| Crystal | Space group | System | Method | ΔEf [eV] |
|---|---|---|---|---|
| Co2PtCu12Al | C2/m, #12 | neutral aluminum antisite on the copper site (next to 1 Al, 3 Co and 8 Cu), supercell size: 32 atoms, reference: pure elements | MACE-MPA-0 (machine-learned potential) | -0.95 |